Computed values

| formula | space group | case | method | result |
|---|---|---|---|---|
| Au₂PdCuIn₂ | P4̄m2, No. 115 | - | r2SCAN-L | volume 20.5 Å3/atom |
| Co2Al2Ge | P-3m1 | - | hybrid DFT (HSE06) | softest optical mode frequency at q = 0 (negative if unstable) 164.3 cm-1 |
| Ba5Sb2OTe | P4/mmm | on the lattice of Ba5Sb2OSe | DD-RSH-CAM | calculated energy gap 1.19 eV |
| WMoAl₁₀ | P312, No. 149 | - | hybrid DFT (HSE06) | softest optical mode frequency at q = 0 (negative if unstable) 135.2 cm-1 |
| PtPd | P6₃/mmc, No. 194 | at the lattice parameters of PtAu | DFT-PBEsol | basal-plane ρλ 4.144 10⁻¹⁶ Ω m²; product of resistivity and electron mean free path along the c direction 8.620 10⁻¹⁶ Ω m² |
| ZrCuPdAl | F-43m | - | PET-MAD-S 1.6 (machine-learned potential) | E_f -0.62 eV/atom |
| GaAlTeSSe | P1, No. 1 | - | DFT (r2SCAN) | electron effective mass m* 0.34 m_0 |
| SrMgSi | P4₂/mmc, No. 131 | - | vdW-DF3-opt1 | density of states within about 0.2 eV of the Fermi energy 0.241 states/eV per atom |